First-principles data

RhH(CO)₃* → Rh(CO)₃* + H* on Rh(111) by harmonic transition-state theory on rev-vdW-DF2 (remark: this method missed its lab check on barriers) -> log10 of the forward rate constant in s⁻¹ (200 °C) 11.6, log10 of the forward rate constant in s⁻¹ (300 °C) 11.8, log10 of the forward rate constant in s⁻¹ (400 °C) 12.0, log10 of the backward rate constant in s⁻¹ (300 °C, per site at unit coverages) 9.1
gas-phase dissociative electron attachment e⁻ + GaMe(PH3) → Ga(PH3) + CH3⁻ by B2GP-PLYP-D3(BJ)//ωB97X-D3(BJ) (remark: not checked against measurements) -> thermochemical threshold energy at 0 K 2.58 eV
Cl-atom loss on electron ionization of gaseous PtCl(CO)₂ (products: Pt(CO)₂⁺ + Cl + 2 e⁻) by PBE0-D3(BJ)//ωB97X-D3(BJ) (remark: not checked against measurements) -> thermochemical threshold energy at 0 K 11.17 eV
amorphous mixed oxide of indium, gallium and zinc in the atomic proportions 10:1:1, In atom (neighbours O at 2.15, 2.16, 2.18, 2.22 and 2.61 Å; H at 1.90 Å; nearest metal In at 3.06 Å; 1.9 Å from the defect) at an O vacancy holding one H (charge +1; as H on metal; the missing O was bonded to 3 In; nearest metals In at 2.1 Å, In at 2.3 Å, In at 2.4 Å, In at 2.9 Å and Zn at 3.2 Å) by HSE06 on r²SCAN geometries (remark: such values missed their lab check, which had only other elements; a learned potential made the glass) -> quadrupole coupling C_Q of ¹¹⁵In 234 MHz, field-gradient asymmetry η 0.71
stack of α-In2Se3 (fourfold side up), α-In2Se3 (fourfold side down) and α-In2Se3 (fourfold side down) (bottom to top) in AcBbA BcCaB CaAbC stacking, stacking written from the bottom layer up, anion sites capitalized by DFT (LDA) (remark: not checked against measurements; rough, as the gap is nearly or fully closed) -> valence band maximum relative to the vacuum above -6.484 eV, conduction band minimum relative to the vacuum above -6.562 eV
hydroxylated MgO(111), with 13.1 bridging OH per nm², band of the O-H stretch of weakly hydrogen-bonded OH bonded to three Mg and Mo (2 modes per cell) at the reacting site after the step O-H* + MoO2Cl2 → O-MoO2Cl* + HCl, in-plane cell area of 0.9 nm² by r²SCAN+rVV10 (remark: not checked against measurements; the product may have lower forms) -> infrared intensity (per cell, field normal to the surface) 11 km/mol
zircon-type hafnium(IV) silicate, Sb dopant on a Hf site (Sb_Hf), charge +1, atom: Si with 4 O at 1.62 to 1.66 Å, 3.6 Å from the defect by DFT-r2SCAN -> Bader charge of Si (ground state) 3.19 e, change in the Bader charge of Si (from the perfect crystal) 0.00 e
the gas-phase abstraction SiF4 + CH3 → SiF3 + CH3F by ωB97X-D3(BJ) -> reaction entropy at 298 K and 1 bar 26.5 J/(mol K), zero-point contribution to the reaction enthalpy 14.8 kJ/mol